We ran r2SCAN+U on La₂NiMnO₆ (C2, monoclinic) and found that its enthalpy of formation is -2.78 eV atom⁻¹. When LiSi3BO8 (P1) is calculated with HSE06 hybrid DFT, the enthalpy of formation is -2.76 eV atom⁻¹. When MgAl₂TiO₆ (Pna2₁, orthorhombic) is calculated with r2SCAN meta-GGA, the enthalpy of formation is -3.23 eV atom⁻¹. When NiTh₄N₄ (P4/nmm, tetragonal) is calculated with r2SCAN meta-GGA, the enthalpy of formation is -1.49 eV atom⁻¹. When HfSnTe₃ (Pnma, orthorhombic) is calculated with r2SCAN meta-GGA, the enthalpy of formation is -0.69 eV atom⁻¹. We ran HSE06 hybrid DFT on LaCuRe₂O₆ (R32, rhombohedral) and found that its enthalpy of formation is -1.73 eV atom⁻¹. When La6Fe2Ga (Immm) is calculated with r2SCAN meta-GGA, the enthalpy of formation is -0.05 eV atom⁻¹. When M'-GdTaO₄ is calculated with r2SCAN meta-GGA, the enthalpy of formation is -3.51 eV atom⁻¹. When Co₂Be₉Ge (P-4m2, tetragonal) is calculated with r2SCAN meta-GGA, the enthalpy of formation is -0.14 eV atom⁻¹. When MgSn2P2 (R-3m) is calculated with r2SCAN+rVV10, the enthalpy of formation is -0.27 eV atom⁻¹. When Ag₂SnTe₂S (Cmc2₁, orthorhombic) is calculated with r2SCAN+rVV10, the enthalpy of formation is -0.16 eV atom⁻¹. We ran r2SCAN meta-GGA on W2NiC2 (Imm2) and found that its enthalpy of formation is 0.11 eV atom⁻¹. We ran r2SCAN meta-GGA on CuSi₃ (Pmma, orthorhombic) and found that its enthalpy of formation is 0.01 eV atom⁻¹. When ScCr₃As₃ (C2/m, monoclinic) is calculated with r2SCAN+rVV10, the enthalpy of formation is -0.49 eV atom⁻¹. When Pd₄Hg₃Te₂ (P-4m2, tetragonal) is calculated with r2SCAN+rVV10, the enthalpy of formation is -0.15 eV atom⁻¹. When Pb3PoS2 (R-3m) is calculated with r2SCAN+rVV10, the enthalpy of formation is -0.46 eV atom⁻¹. When AgNiSbXeF₁₁ (C2/c, monoclinic) is calculated with r2SCAN meta-GGA, the enthalpy of formation is -1.79 eV atom⁻¹. We ran r2SCAN+rVV10 on LaRuF₇ (P2₁, monoclinic) and found that its enthalpy of formation is -3.10 eV atom⁻¹. We ran r2SCAN meta-GGA on Ti₃VNi₂ (Fd-3m, cubic) and found that its enthalpy of formation is -0.24 eV atom⁻¹. When WCuSi₂ (C2/m, monoclinic) is calculated with r2SCAN meta-GGA, the enthalpy of formation is -0.20 eV atom⁻¹. When PdTaBO₆ (P2₁/c, monoclinic) is calculated with r2SCAN meta-GGA, the enthalpy of formation is -2.01 eV atom⁻¹. When GaP3N6 (Pna21) is calculated with r2SCAN+rVV10, the enthalpy of formation is -0.58 eV atom⁻¹. We ran r2SCAN meta-GGA on Ca₂CoSn₅ (I-42d, tetragonal) and found that its enthalpy of formation is -0.19 eV atom⁻¹. We ran GGA-PBEsol on Nb₄VCo₃N (R-3m, rhombohedral) and found that its enthalpy of formation is -0.50 eV atom⁻¹.